Calculated properties

We ran r2SCAN meta-GGA on substitutional Ru on the Hf site (Ru$_\text{Hf}$) in polar orthorhombic hafnium(IV) oxide in Pca2$_{1}$, orthorhombic and found that its shortest Ru–O separation, defect charge -4 is 2.02 Å and its displacement of Ru from the lattice site in charge state -4 is 1.00 Å.